Ag1 Au2 Zn4 in R-3m, rhombohedral by HSEsol => density of states within about 0.2 eV of the Fermi level 0.227 states/eV per atom
(100) Au3 In5 Sb1 surface in Imm2, orthorhombic, 9.3 Å thick film by PBEsol => density of states within about 0.2 eV of the Fermi level 0.416 states/eV per atom
(100) Ag1 Au1 Ge2 La1 surface in I-4m2, tetragonal, 6.5 Å thick film by r2SCAN => density of states within about 0.2 eV of the Fermi level 0.484 states/eV per atom
Zr2S in P-3m1, (11-20) surface, 3.5 Å film by r2SCAN+SOC => density of states within about 0.2 eV of the Fermi level 1.552 states/eV per atom